Simulation summary

| formula | symmetry | functional | spectral reflectance R(λ) at 450 nm [%] | spectral reflectance R(λ) at 550 nm [%] | spectral reflectance R(λ) at 633 nm [%] | spectral reflectance R(λ) at 650 nm [%] |
|---|---|---|---|---|---|---|
| In2Pt2Pd5 | C2/m | r²SCAN | 55 | 59 | 63 | 63 |